low-density a-InGaZnO4 (ρ = 5.24 g/cm³), O atom (bonded to 2 In, 1 Ga and 1 Zn; 2.82 Å from the defect) at interstitial H (charge +1; as a hydroxyl; nearest metals Ga at 2.5 Å, Zn at 2.7 Å, In at 2.9 Å, Ga at 3.0 Å and In at 3.0 Å); LAK on r2SCAN geometries (remark: such values missed their lab check; a learned potential made the glass); C_Q (e²qQ/h) of ¹⁷O: 2.45 MHz